We ran r²SCAN+rVV10 on In₂GeSe₄ [P6₃mc] and found that its formation energy from the elements is -0.52 eV per atom.

When the strontium silver arsenide SrAgAs [P6₃/mmc] is calculated with rev-vdW-DF2, the formation energy from the elements is -0.83 eV per atom.

When Sn4O3S [R3] is calculated with r²SCAN+rVV10, the formation energy from the elements is -1.06 eV per atom.

We ran r²SCAN+U on Ni₂GeO₄ [Pnma] and found that its formation energy from the elements is -1.54 eV per atom.

When the calcium vanadium oxide CaV₂O₄ [Fddd] is calculated with r²SCAN+U, the formation energy from the elements is -2.73 eV per atom.

When MgTe (wurtzite (B4), P63mc) is measured, the formation enthalpy is -1.08 eV/atom (298 K). We ran r²SCAN+rVV10 on MgTe [R-3m] and found that its formation energy from the elements is -1.00 eV per atom.

When Mg8Ni5O14 [P-1] is calculated with r²SCAN+U, the formation energy from the elements is -2.23 eV per atom.

We ran r²SCAN+U on the titanium vanadium oxide TiV₂O₆ [C2/m] and found that its formation energy from the elements is -2.74 eV per atom.

When IrPTe [P213] is calculated with HSE06, the formation energy from the elements is -0.70 eV per atom.

We ran r²SCAN+rVV10 on BiAl₄Sn₃P₄S₂₀Br [P1] and found that its formation energy from the elements is -0.62 eV per atom.

When Ag₄SbAsS₆ [Cm] is calculated with r²SCAN, the formation energy from the elements is -0.15 eV per atom.

When the copper zinc oxide Cu₅ZnO₈ [I4̄m2] is calculated with r²SCAN+U, the formation energy from the elements is -0.75 eV per atom.

When Na5Ca2N [R-3m] is calculated with r²SCAN+rVV10, the formation energy from the elements is -0.34 eV per atom.

We ran r²SCAN on the strontium molybdenum oxide Sr₃MoO₆ [P2₁/c] and found that its formation energy from the elements is -2.86 eV per atom.

We ran r²SCANh on the copper titanium tantalum oxide Cu₃Ti₂Ta₂O₁₂ [Pn3̄] and found that its formation energy from the elements is -2.46 eV per atom.

When TiSeS [F4̄3m] is calculated with r²SCAN+rVV10, the formation energy from the elements is -1.39 eV per atom.

We ran r²SCAN on the hafnium molybdenum carbide HfMoC₂ [R3̄m] and found that its formation energy from the elements is -0.53 eV per atom.

When Sc13Os3Te8 [P-4n2] is calculated with r²SCAN+rVV10, the formation energy from the elements is -1.09 eV per atom.

When CuGeF₆ [P1̄] is calculated with r²SCAN+U, the formation energy from the elements is -2.37 eV per atom.

We ran GGA-PBEsol on the lithium palladium hydride LiPdH₃ [Pm3̄m] and found that its formation energy from the elements is -0.35 eV per atom.

When BN (P63/mmc) is measured, the formation enthalpy is -254.4 kJ/mol, or -1.318 eV/atom (hexagonal, 298 K). When BN [P6₃/mmc] is calculated with r²SCAN+rVV10, the formation energy from the elements is -1.40 eV per atom.

We ran r²SCAN+rVV10 on the silver aluminum telluride AgAlTe₂ [P4̄m2] and found that its formation energy from the elements is -0.37 eV per atom.

We ran r²SCAN on the Ni-Be compound Ni₃Be₅ [Im3̄m] and found that its formation energy from the elements is -0.34 eV per atom.

We ran r²SCAN on the Sc-Hf-Os-Ir compound Sc₃Hf₃Os₄Ir₂ [P3̄m1] and found that its formation energy from the elements is -0.84 eV per atom.

We ran revTPSS on Sc3ZrAu4 [Im-3m] and found that its formation energy from the elements is -0.69 eV per atom.

We ran r²SCAN+rVV10 on TlNbO₂F₂ [Pc] and found that its formation energy from the elements is -2.74 eV per atom.

We ran r²SCAN on Li6VSe4Br3 [R3] and found that its formation energy from the elements is -1.36 eV per atom.

When K₂Cu₃(SeO₃)₄ [C2/m] is calculated with r²SCAN+U, the formation energy from the elements is -1.12 eV per atom.

We ran r²SCAN+rVV10 on the molybdenum fluoride MoF₃ [C2/m] and found that its formation energy from the elements is -2.53 eV per atom.

When MnIrP8 [P-1] is calculated with GGA-PBEsol, the formation energy from the elements is -0.47 eV per atom.

When the silver magnesium scandium selenide AgMgScSe₃ [R3m] is calculated with r²SCAN, the formation energy from the elements is -1.30 eV per atom.

When the zinc gallium tin arsenide ZnGaSnAs₃ [Cm] is calculated with r²SCAN+rVV10, the formation energy from the elements is -0.30 eV per atom.